{"compound": "cubic yttria", "space_group": "Ia-3", "system": "Hf incorporated on the Y sublattice next to an interstitial H atom, charge -1, spin 1/2, on the Y site with 6 O at a mean 2.28 Å, about C1 symmetry, nucleus: Y with 6 O at 2.23 to 2.45 Å, with the most spin", "method": "DFT-HSE06", "remark": "hardly checked against measurements for such a metal; the orbital term is left out, and may be large; the isotropic part lacks core polarization", "isotropic HFCC of ⁸⁹Y [MHz]": -35.1, "anisotropic ⁸⁹Y hyperfine parameter b (A∥ = a + 2b) [MHz]": -3.72}